Calculated properties

With HISS, we obtain for nitrogen vacancy near the Al2SiO5/GaN(0001) interface (3.5 Å into the GaN from interface 2, the N face, (000-1), of GaN against Al2SiO5, at a site bonded to 4 Ga) (remark: one site in one model; not converged with the cell's size; an unsure charge correction; the same calculation in HSE06 missed its lab check) a thermodynamic charge transition level ε(+3/+1) referenced to the GaN valence band maximum of 1.64 eV.
Calculations on an N vacancy near the interface of Si3N4 on the polar faces of GaN (0.8 Å into the GaN from interface 2, the N face, (000-1), of GaN against Si3N4, at a site bonded to 3 Ga + 1 Si) with r²SCAN (remark: one site in one model; a metastable level in HSE06; not converged with the cell's size; the same calculation in HSE06 missed its lab check) yield a thermodynamic charge transition level ε(0/-1) referenced to the GaN valence band maximum of 1.39 eV.